DFT results

RPBE gives Si at the Σ9 (221)[1-10] symmetric tilt grain boundary in bcc W (one solute atom per 0.90 nm²) (remark: only its sign in r2SCAN was checked against measurements) a solute-induced change in the work of separation per solute atom in the Rice-Wang model, lowest-energy site on either fracture surface (negative = embrittling) of -0.32 eV.